DFT results

Calculations on a Ba-for-Ca substitution in monoclinic Sr₅Ca₂ (space group C2/m) (1 in 8) with DFT (r2SCAN) yield a lattice constant a of 13.35 Å, a lattice constant b of 5.945 Å, a lattice constant c of 9.518 Å, a mean distance from the doped site to its 12 nearest neighbours of 4.297 Å and a change in volume per atom of 1.499 %. With DFT (PBEsol), we obtain for cubic KCdF₃ (space group Pm3̄m) a lattice constant a of 4.397 Å, a density of 4.073 g/cm³, a mean distance to the nearest neighbour of 2.381 Å and a mean distance from K to its 12 nearest neighbours of 3.109 Å. Calculations on a W-for-vanadium substitution in tetragonal VAgGa (space group P4/nmm) (1 in 8) with DFT (r2SCAN) yield a lattice constant a of 3.134 Å, a lattice constant c of 9.341 Å, a mean distance from the doped site to its 9 nearest neighbours of 2.629 Å and a change in volume per atom of 0.923 %. Calculations on Cd7S5Se2 (space group I-4m2) with hybrid DFT (HSE06) yield a lattice constant a of 4.214 Å and a lattice constant c of 41.70 Å.